Calculated properties

amorphous 1:3:2 indium-gallium-zinc oxide, O atom (neighbours Ga at 1.83 Å (which has 4 O), Ga at 1.85 Å (4 O), Zn at 1.94 Å (5 O); 2.35 Å from the defect) at interstitial H (charge -1; as H on metal; nearest metals Zn at 1.6 Å, In at 2.1 Å, Ga at 2.4 Å, Ga at 3.1 Å and Ga at 3.2 Å) / DFT-r2SCAN (remark: not checked against measurements; a learned potential made the glass; usually not the lowest form at this charge; includes a lasting rearrangement of the glass; without the cell's charged background, about 0.2 eV higher per unit of positive charge; with the core hole its sign may differ) / initial-state O 1s binding-energy shift (relative to its element's mean in the defect-free film): -0.33 eV / initial-state O 1s binding-energy shift (relative to the same atom without the defect): -0.76 eV
the gas-phase reaction AgCl(SMe2) → AgCl + Me2S / CCSD(T)//PBE0-D3(BJ) (remark: not checked against measurements) / bond dissociation enthalpy at 298 K: 132.2 kJ/mol
F impurity at the hcp Ru (10-11)[1-210] symmetric tilt GB, areal solute density 1.52 atoms/nm² / DFT-r2SCAN (remark: this method missed its lab check) / segregation energy from its most stable site in bulk Ru (negative if bound) (most stable site): -0.73 eV
clean Si-Co-Si trilayer-terminated CoSi2(111), N atom (bonded to H and 2 C, and to Si of the surface) of intact adsorbed HNEt2, adsorption density 0.91 nm⁻² / r2SCAN ΔSCF on r2SCAN+rVV10 geometries (remark: its lab check passed, but had no case like this) / core-level N 1s binding energy (from the Fermi level, calibrated to one measured line): 400.46 eV
monoclinic hafnium dioxide, interstitial boron, charge 0, spin 1/2, about C1 symmetry, nucleus: Hf with 7 O at 2.04 to 2.23 Å, 2.97 Å from the atom with the most spin / DFT-HSE06 (remark: hardly checked against measurements for such a metal; this charge is never the stable one; the orbital term is left out, and may be large; the isotropic part lacks core polarization) / principal ¹⁷⁷Hf hyperfine value (smallest in size): 24.2 MHz / principal ¹⁷⁷Hf hyperfine value (middle in size): 24.3 MHz / principal ¹⁷⁷Hf hyperfine value (largest in size): 28.2 MHz
P-doped amorphous SiO2 (PSG) with eight Si atoms for every P atom (simulation cell Si32P4O74), reaction P-O + H2O → P-OH + H-O of one molecule with one P-O bond, for cleavage of an individual 1.56 Å P–O bond chosen for a low-lying transition state, target P bearing 4 O, departing O shared by 1 P and 1 Si, bridging angle 153° / PBE0-D3(BJ) on r2SCAN+rVV10 geometries (remark: the same calculation in r2SCAN+rVV10 missed its lab check on reaction energies; the glass is a bond-switching model) / reaction energy (from the free gas and the empty glass, negative if favourable): -0.09 eV
OH adsorbed on bare Al(111), coverage 0.91 per nm², intact / rev-vdW-DF2 (remark: the same calculation in r2SCAN+rVV10 missed its lab check) / adsorption energy (negative if bound): -4.09 eV
hydrogenated amorphous silicon carbonitride (a-SiCN:H, 39 at.% H, Si36N22C28H54 cell), reaction Si-H + NH3 → Si-NH2 + H2 of one molecule with one Si-H bond, at one 1.49 Å bond picked for a low product, with the attacked Si bonded to 1 H, 2 N and 1 C, and the leaving H to 1 Si / transition-state theory on r2SCAN+rVV10 (remark: not checked against measurements; the glass is a bond-switching model; other bonds change too; no tunnelling or back reaction) / log10 of the prefactor in s⁻¹ (including the zero-point term, 25 °C): 13.2 / log10 of the rate constant in s⁻¹ (once the molecule is beside the bond, 400 °C): 1.4 / log10 of the rate per bond in s⁻¹ (in equilibrium with the gas at 1 bar, 400 °C): -4.1 / log10 of the prefactor in s⁻¹ (including the zero-point term, 400 °C): 12.4 / log10 of the rate constant in s⁻¹ (once the molecule is beside the bond, 900 °C): 5.8 / log10 of the rate per bond in s⁻¹ (in equilibrium with the gas at 1 bar, 900 °C): -0.2
underdense amorphous InGaZnO4 of density 5.53 g/cm³, In atom (with a share of the trapped electrons; neighbours O at 2.07, 2.17, 2.25 and 2.40 Å; nearest metal In at 2.92 Å; 3.01 Å from the defect) at interstitial H (charge -1; as a hydroxyl; nearest metals In at 2.5 Å, In at 2.7 Å, Zn at 2.7 Å, In at 2.7 Å and In at 2.9 Å) / LAK on r2SCAN geometries (remark: such values missed their lab check, which had only other elements; a learned potential made the glass; metals trap two of the electrons, and in HSE06 such forms are almost never as stable as charge +1; includes a lasting rearrangement of the glass) / quadrupole coupling C_Q of ¹¹⁵In: -187 MHz / field-gradient asymmetry η: 0.74
dissociation of an isolated Si(SiH3)F2 molecule into Si(SiH3)F and F⁻ upon capture of a free electron / ωB97M-V//ωB97X-D3(BJ) (remark: not checked against measurements) / thermochemical threshold energy at 0 K: 1.93 eV
(110) slab in vacuum with 16 cation layers cleaved from bulk rock-salt ZnO (space group Fm-3m), clean surface / r2SCAN+rVV10 (remark: this method missed its lab check) / change from the bulk in the spacing between cation layers 1 and 2 (counted from the surface, mean of both faces): -14.4 % / change from the bulk in the spacing between cation layers 2 and 3 (counted from the surface, mean of both faces): 8.8 % / change from the bulk in the spacing between cation layers 3 and 4 (counted from the surface, mean of both faces): -3.7 % / change from the bulk in the spacing between cation layers 4 and 5 (counted from the surface, mean of both faces): 1.8 % / change from the bulk in the spacing between cation layers 5 and 6 (counted from the surface, mean of both faces): -0.9 % / change from the bulk in the spacing between cation layers 6 and 7 (counted from the surface, mean of both faces): 0.4 %
free-standing (101) slab of polar orthorhombic (Pca21) ZrO2 with 8 cation layers, P ∥ c, OH⁻(ads) on the P+ face and H⁺(ads) on the P− face, 1 of each per 37 Å² cell / HSE06 on r2SCAN+rVV10 geometries (remark: not checked against measurements; sensitive to the arrangement of H; the k-mesh can miss a band edge) / ionisation energy (polarization's positive face): 6.91 eV / ionisation energy (polarization's negative face): 6.79 eV / electron affinity (polarization's positive face): 1.74 eV / electron affinity (polarization's negative face): 1.62 eV / calculated band gap (counting any surface states): 5.17 eV
adsorbed C atom on N-precovered Rh(111), N precoverage 4.0 × 10¹⁴ cm⁻², 1.01 nm² surface supercell / rev-vdW-DF2 (remark: the layer rearranges into a higher form than its reference, and a lower one may exist) / net Bader charge on the adsorbate: -0.37 e / work function change on adsorption: 0.16 eV / highest harmonic wavenumber of the adsorbate: 573 cm-1
pristine Mo(110), reaction SiMe3(OMe) → C4H11OSi* + H* (by C-H scission; SiMe3(OMe) = methoxytrimethylsilane), 1.12 nm² surface unit cell / optB88-vdW//r2SCAN+rVV10 (remark: r2SCAN+rVV10 missed its lab check on barriers) / activation barrier (from the adsorbed state): 0.47 eV / transition-state energy (relative to the separated reactants): -0.44 eV
tetragonal (P4mm) PbTiO3(001) sandwiched between SrO-terminated SrRuO3(001) electrodes under short-circuit conditions, TiO2-terminated film of 17 cation planes under -2% biaxial strain, cubic perovskite SrRuO3 electrodes coherently strained to the film, sharp interfaces, monodomain / r2SCAN+rVV10 (remark: not checked against measurements; sensitive to spin; carriers spilled into the film in r2SCAN+rVV10, so barriers and fields reflect a pinned band edge, not the interface) / out-of-plane electric field in the film (negative if it opposes the polarization): -7.0 MV/cm
gas-phase reaction Mo(EtCp)2H2 + NH3 → Mo(EtCp)H2(NH2) + EtCpH / transition-state theory on PBE0-D3(BJ) (remark: not checked against measurements; the saddle lies below the separated products; the barrier from the reactants' complex may be much higher) / log10 of the rate per molecule in s⁻¹ under 100 Pa of the co-reactant (200 °C): -18.9 / log10 of the rate per molecule in s⁻¹ under 100 Pa of the co-reactant (300 °C): -15.2 / log10 of the rate per molecule in s⁻¹ under 100 Pa of the co-reactant (400 °C): -12.6
B3-type GaN with Nd at 33.3% cation-site occupancy, relaxed lattice parameters and positions (zero stress), one Ga32Nd16N48 SQS, no configurational averaging / HSE06 on r2SCAN+rVV10 geometries (remark: not checked against measurements; sensitive to the k-mesh or electronic state) / energy relative to the wurtzite phase: 59.1 meV per formula unit
free-standing α-Al2O3 in the corundum structure (R-3c, (01-12) slab, thickness = 8 cation layers), Miller indices referred to a 4.8 × 4.8 × 13.0 Å cell, under -2% biaxial strain, clean surfaces / r2SCAN+rVV10 (remark: the same calculation in HSE06 missed its lab check; the k-mesh can miss a band edge) / ionisation energy (from the bulk band edge, mean of both faces): 7.28 eV
Mo at the Σ5 (210)[001] symmetric tilt grain boundary in fcc Ir, substituting for Ir, 3.03 solute atoms per nm² / LAK + Landauer transport (remark: the same calculation in r2SCAN missed its lab check on pure metals' clean boundaries; may not be converged) / specific resistance added to the clean boundary's: 0.208 fΩ m² / specific resistance: 0.693 fΩ m² / mean electron reflection probability: 58.3 % / Landauer conductance per area: 0.8412 ×10¹⁵ S/m²
tetragonal polymorph of ZrO2 (P42/nmc) with germanium replacing 3.12% of the host cations, relaxed lattice parameters and positions (zero stress), one Zr31GeO64 SQS, no configurational averaging / DFT-PBEsol (remark: the same calculation in r2SCAN+rVV10 missed its lab check) / energy relative to the polar Pca21 phase: 0.2 meV per formula unit
zinc-blende Si0.5Ge0.5 (space group F-43m), substitutional zirconium impurity at the silicon site, ordered alloy, lowest-energy configuration for each charge state / DFT-HSE06 (remark: not checked against measurements) / lowest principal value of the elastic dipole (positive if it expands the crystal) (charge 0): -7.3 eV / middle principal value of the elastic dipole (positive if it expands the crystal) (charge 0): 9.5 eV / highest principal value of the elastic dipole (positive if it expands the crystal) (charge 0): 9.5 eV
ordered Ga0.125Al0.875N (space group Cm), substitutional sulfur impurity at the nitrogen site, atomically ordered alloy, substitution at the 4b Wyckoff site, 4 neighbouring Al atoms, average site–Al distance 1.89 Å / DD-RSH-CAM / distance from the S atom to its nearest neighbour, Al (charge +1): 2.21 Å / displacement of the S atom from the lattice site (charge +1): 0.04 Å / distance from the S atom to its nearest neighbour, Al (charge 0): 2.22 Å / displacement of the S atom from the lattice site (charge 0): 0.09 Å
polar orthorhombic (Pca21) ZrO2 with La on 6.25% of the cation sites and compensating vacancies on 1.56% of the O sites, with the dopants filling adjacent cation planes in turn, normal to the polar phase's c axis, stress-free, Zr30La2O63 cell, lowest unconstrained path found for polarization reversal in 32 formula units / HSE06 on r2SCAN+rVV10 geometries (remark: not checked against measurements) / switching barrier: 12.5 meV per formula unit
H-terminated Si(100)-(2×1) (one H per dimer atom), O atom (in C5H9O2; bonded to C, and to Si of the surface; accepting an H bond from O) of reacted acetylacetone (enol) (turned into C5H9O2 (with H from the slab, on Si)), adsorption density 0.85 nm⁻² / PBEsol ΔSCF on r2SCAN+rVV10 geometries (remark: not checked against measurements; other products may be lower) / core-level O 1s binding-energy shift (relative to O bonded to C in gaseous Hacac): -0.91 eV